Compound  Space group  System  Theory  Result
CuAsTe  Pmn21  -  DFT (PBEsol)  lowest optical phonon at the zone centre (negative if imaginary) 55.01 cm⁻¹; electron-phonon coupling constant λ 0.426; electrons' mean free path at 300 K 7.034 nm
AlSiP  P3m1  -  DFT (PBEsol)  volume 20.4 Å³ per atom
TiWAl  Fmm2  -  HISS  computed band gap 0.00 eV
Zr2MoAu  Fm-3m  with the lattice vectors of Ti2MoAu  r2SCAN meta-GGA  lowest optical phonon at the zone centre (negative if imaginary) 178.5 cm⁻¹
Rb2InScS4  P2/m  -  DFT (PBEsol)  static dielectric constant 14.8
Hf6Se5S  P-62m  -  r2SCAN meta-GGA  volume 18.8 Å³ per atom
TiMo2Al  F-43m  -  DFT (PBEsol)  formation energy -0.19 eV per atom
HgTe  P3221  strained +3.6% in shear between [11-20] and [0001]  optB88-vdW  lowest optical phonon at the zone centre (negative if imaginary) 22.47 cm⁻¹